CdAs2O6 [P63/mcm], interstitial H
functional: a hydrogen-like model (on r²SCAN+rVV10's band mass)
remark: a hydrogen-like estimate
defect's deepest level by DD-RSH-CAM, from the nearer band edge: 0.04 eV
interstitial hydrogen's donor level below the conduction-band bottom, by DD-RSH-CAM: 0.04 eV